Simulation summary

Hf3Zr2S6Se4 (P3m1), at 0.5 GPa / PET-OMat-S+D3(BJ) (machine-learned potential) / lowest zone-center optical phonon frequency (negative if imaginary): 16.62 cm^-1
Mo3WN4 (P-6m2), -0.8% uniaxial strain parallel to [11-20] / PET-OMat-S (machine-learned potential) / lowest zone-center optical phonon frequency (negative if imaginary): 126.7 cm^-1
Cu2ZnSiS2Te2 (C2), ε_biax = +1.5% in the (001) plane, all other strains zero / HSE06 / lowest zone-center optical phonon frequency (negative if imaginary): 67.33 cm^-1
L12 TiPt3 (Pm-3m), +1% uniaxial strain along [111] / HSE06 / lowest zone-center optical phonon frequency (negative if imaginary): 95.03 cm^-1
La2TiNbGe2 (P-4m2), +1% biaxial strain in the (001) plane / MACE-MPA-0 (machine-learned potential) / lowest zone-center optical phonon frequency (negative if imaginary): 63.13 cm^-1
SrCdSn (P63mc) / WC / lowest zone-center optical phonon frequency (negative if imaginary): 72.28 cm^-1
TiWRu2 (Cmcm) / PET-OMat-S (machine-learned potential) / lowest zone-center optical phonon frequency (negative if imaginary): 78.24 cm^-1
Ba2Pd2SiGe5 (Amm2), [010], [100] shear strain component = +2.4% / PBEsol / lowest zone-center optical phonon frequency (negative if imaginary): 83.03 cm^-1
orthorhombic Cu2ZnSiS4 / r2SCAN / lowest zone-center optical phonon frequency (negative if imaginary): 65.73 cm^-1 / direction-averaged optical dielectric constant: 6.696 / polarization-averaged long-wavelength refractive index: 2.588
Hf2SiN (P63/mmc) / MACE-MPA-0 (machine-learned potential) / lowest zone-center optical phonon frequency (negative if imaginary): 58.76 cm^-1
BaMg2In2 (I4/mmm) / LDA / lowest zone-center optical phonon frequency (negative if imaginary): 70.91 cm^-1
MgYNi2Bi2 (P-3m1) / r2SCAN / lowest zone-center optical phonon frequency (negative if imaginary): 58.38 cm^-1